First-principles data

SrIr₅Zn₇ (#5), neutral iridium monovacancy (VIr) (next to 4 Ir and 6 Zn), vs. pure elements, 26 atoms/cell by r2SCAN-L (remark: doubtful: it includes the strain energy of another functional's geometry) → formation energy E_f 1.14 eV
Ta₃Mo (#51), neutral tantalum monovacancy (VTa) (site 1 of 3), 32-atom host supercell, Mo-rich regime by HSE06 (remark: doubtful: it includes the strain energy of another functional's geometry) → formation energy E_f 5.03 eV
Ir5RhAl6 (Cmmm), neutral Rh-on-Ir antisite (site 2 of 3), 36-atom cell, from the pure elements by r2SCAN → formation energy E_f -0.27 eV
ordered Hg₀.₅Zn₀.₅Se (#1), neutral zinc monovacancy (VZn) (site 1 of 2), vs. pure elements, 32 atoms/cell by PBEsol → formation energy E_f 2.72 eV
Cd4SSe2Te (Pma2), neutral Te-on-Se antisite (site 1 of 2), 32-atom cell, from the pure elements by PET-OMAD-S (machine-learned potential) → formation energy E_f 0.48 eV
Sc3Ir2Cu (Cmmm), neutral Sc vacancy (14-fold site), 24-atom cell, from the pure elements by r2SCAN → formation energy E_f 3.69 eV
SrHf2N3 (Immm), neutral Hf interstitial, 30-atom cell, from the pure elements by HSE06 (remark: doubtful: it includes the strain energy of another functional's geometry) → formation energy E_f 6.16 eV
Ta₃TiV₂C₆ (#156), neutral tantalum monovacancy (v_Ta) (site 3 of 3), vs. pure elements, 48 atoms/cell by PBEsol → formation energy E_f 4.53 eV
Hf₈C₄N₃ (#12), neutral interstitial oxygen (Oᵢ), vs. pure elements, 30 atoms/cell by r2SCAN+D3(BJ) → formation energy E_f -5.29 eV
Sc₄PdGa₃ (#123), neutral scandium-on-gallium antisite (ScGa) (site 2 of 2), vs. pure elements, 32 atoms/cell by HSE06 (remark: doubtful: it includes the strain energy of another functional's geometry) → formation energy E_f 1.87 eV
In₃Ga₅TeSe₇ (#156), neutral gallium monovacancy (VGa) (site 1 of 5), vs. pure elements, 48 atoms/cell by r2SCAN+D4 → formation energy E_f 3.17 eV
FrAgS (#63), neutral francium self-interstitial (Frᵢ), vs. pure elements, 24 atoms/cell by r2SCAN → formation energy E_f 2.36 eV
Y₂Pt₃AuAl₄ (#115), neutral gold self-interstitial (Auᵢ), vs. pure elements, 30 atoms/cell by PET-MAD-S 1.6 (machine-learned potential) (remark: doubtful: a label or description may not fit the structure that was computed) → formation energy E_f 1.48 eV
Fe₄RhPt (#216), neutral iron-on-rhodium antisite (FeRh), vs. pure elements, 24 atoms/cell by PBEsol → formation energy E_f 0.41 eV
PdNi2Ag3In9 (P3m1), neutral In vacancy (next to 3 Ag, 6 In, 1 Ni and 1 Pd), 45-atom cell, from the pure elements by BEEF-vdW (remark: doubtful: it includes the strain energy of another functional's geometry) → formation energy E_f 0.36 eV
ScNi6P4 (P-6m2), neutral Ni vacancy (4-fold site), 33-atom cell, from the pure elements by LDA (remark: doubtful: it includes the strain energy of another functional's geometry) → formation energy E_f 1.28 eV
ordered AlP₀.₈As₀.₂ (#8), neutral phosphorus-on-arsenic antisite (PAs), vs. pure elements, 50 atoms/cell by PET-OMat-S (machine-learned potential) → formation energy E_f -0.31 eV
Mg6VCrO8 (P4/mmm), neutral O vacancy (next to 2 Cr and 4 Mg), 32-atom cell, from the pure elements by r2SCAN → formation energy E_f 5.88 eV
MgZnSnO₄ (#74), neutral oxygen monovacancy (VO) (next to 1 Mg, 2 Sn and 1 Zn), vs. pure elements, 28 atoms/cell by PBEsol → formation energy E_f 4.55 eV
Ag₄GaSn (#12), neutral gallium monovacancy (VGa), vs. pure elements, 24 atoms/cell by LDA (remark: doubtful: it includes the strain energy of another functional's geometry) → formation energy E_f 1.32 eV
MgGeNb₂O₈ (#8), neutral magnesium self-interstitial (Mgᵢ), vs. pure elements, 36 atoms/cell by MACE-MPA-0 (machine-learned potential) → formation energy E_f -1.02 eV
Hg₇ZnSe₃Te₅ (#8), neutral mercury monovacancy (VHg) (site 2 of 7), vs. pure elements, 48 atoms/cell by r2SCAN → formation energy E_f 1.91 eV
In₆GaSb₇ (#1), neutral antimony-on-indium antisite (SbIn) (site 5 of 6), vs. pure elements, 28 atoms/cell by r2SCAN (remark: doubtful: it includes the strain energy of another functional's geometry) → formation energy E_f 1.74 eV
Zn2SnSi2O8 (C2/m), neutral Zn-on-Si antisite, 26-atom cell, from the pure elements by PBEsol (remark: doubtful) → formation energy E_f 5.86 eV